First-principles data

The (100) surface of KSc3O5 [C2/m] was studied in r²SCAN+rVV10, where its surface energy σ equals 0.77 J m-2. The (011) face of BaNb3O6 [Immm, No. 71] was studied in r2SCAN, where its surface energy σ equals 0.23 J m-2. Within r2SCAN, the (011) face of CoNi2B [Pnma, No. 62] is found to have a surface energy σ of 2.42 J m-2. Within r2SCAN, the (0001) face of NaLu2Se3 [P6_3/mmc, No. 194] (another cut) is found to have a surface energy σ of 0.56 J m-2. The (120) face of Zr21S8 [I4/m, No. 87] was studied in r2SCAN, where its surface energy σ equals 1.69 J m-2. Within r2SCAN, the (123) face of kesterite-type Cu2ZnSnS4 (remark: may be polar) is found to have a surface energy σ of 0.55 J m-2. Within r2SCAN, the (201) surface of Ag24OS7Br8 [P-1] (remark: perhaps lowered by a distortion) is found to have a surface energy σ of 0.18 J m-2. The (102) face of Ba4As2Te [Pnma, No. 62] was studied in r²SCAN+rVV10, where its surface energy σ equals 0.64 J m-2. The (101) face of Nb2B3 [Cmcm, No. 63] was studied in r2SCAN, where its surface energy σ equals 2.71 J m-2. The (111) face of antiperovskite Ni3ZnN (no spin) was studied in PBEsol, where its surface energy σ equals 1.89 J m-2. The (201) face of Zr3TaC4 [Cmmm, No. 65] was studied in r2SCAN, where its surface energy σ equals 1.62 J m-2. The (10-11) face of Li3Ru2IrAl6 [P-3m1, No. 164] was studied in r2SCAN, where its surface energy σ equals 1.34 J m-2. Within r2SCAN, the (0001) face of Li13InNb14O28 [P3, No. 143] is found to have a surface energy σ of 1.50 J m-2. The (311) face of B4AsP3 [P-43m, No. 215] was studied in r²SCAN+rVV10 (remark: may be polar), where its surface energy σ equals 2.41 J m-2. Within r2SCAN, the (210) face of cubic SrZrO3 is found to have a surface energy σ of 1.34 J m-2. Within r2SCAN, the (01-15) face of CdPd7BrF15 [R3, No. 146] (remark: perhaps lowered by a distortion) is found to have a surface energy σ of 0.74 J m-2. The (110) face of Mg5Sn3P6Te2 [I-43m, No. 217] was studied in r²SCAN+rVV10, where its surface energy σ equals 0.83 J m-2. The (012) face of Hf8N [Pnnm, No. 58] was studied in r2SCAN, where its surface energy σ equals 2.23 J m-2. The (102) face of Ba2Pd3PtTl2In2 [Pm, No. 6] was studied in r2SCAN, where its surface energy σ equals 0.73 J m-2. The (110) face of ThGeO4 [P2_1/c, No. 14] was studied in r2SCAN, where its surface energy σ equals 0.71 J m-2. The (11-2) face of Ag2CdSnSe3S [Cm, No. 8] was studied in r²SCAN+rVV10, where its surface energy σ equals 0.48 J m-2. Within r2SCAN, the (120) surface of Mg3V2O8 [Cmce] is found to have a surface energy σ of 1.13 J m-2. The (100) face of TbMgAlTe4 [Pnma, No. 62] was studied in r²SCAN+rVV10 (remark: perhaps lowered by a distortion), where its surface energy σ equals 0.62 J m-2. Within r2SCAN, the (331) face of SrYPd6B [F-43m, No. 216] is found to have a surface energy σ of 1.36 J m-2. The (0001) face of Ga2Ti5O3 [R3m, No. 160] was studied in r2SCAN, where its surface energy σ equals 0.24 J m-2. Within r2SCAN, the (01-18) face of RhPdAl2 [R-3m, No. 166] is found to have a surface energy σ of 1.50 J m-2. Within r2SCAN, the (221) face of Li2PtSn [F-43m, No. 216] is found to have a surface energy σ of 0.87 J m-2. The (12-32) surface of K6PdI4 [R-3c] was studied in r²SCAN+rVV10, where its surface energy σ equals 0.22 J m-2. The (021) face of Na2CeO3 [C2/m, No. 12] was studied in r2SCAN, where its surface energy σ equals 0.74 J m-2. The (111) face of B33 TiNi (no spin) was studied in r2SCAN, where its surface energy σ equals 2.09 J m-2. The (310) surface of Na2Sr2(O2)3 [I213] was studied in r2SCAN (remark: may be polar), where its surface energy σ equals 0.74 J m-2. The (-121) face of La5Sc3O12 [P-1, No. 2] was studied in r2SCAN, where its surface energy σ equals 0.93 J m-2.